Simulation summary

| crystal | symmetry | method | Drude plasma energy ħΩ_p [eV] | Fermi velocity vF (rms) [×10⁵ m/s] | interconnect figure of merit ρλ [×10⁻¹⁶ Ω m²] | lowest plasma frequency ωp [eV] | largest intraband plasma frequency [eV] | figure of merit ρλ along the optimal transport axis [×10⁻¹⁶ Ω m²] |
|---|---|---|---|---|---|---|---|---|
| AlTeSe4 | P2/m | r2SCAN+rVV10 | 2.91 | 5.22 | 32.0 | 1.82 | 3.60 | 21.4 |
| Ti2Ta3B6 | Cmmm, #65 | r2SCAN | 3.74 | 5.55 | 20.4 | 3.12 | 4.56 | 14.3 |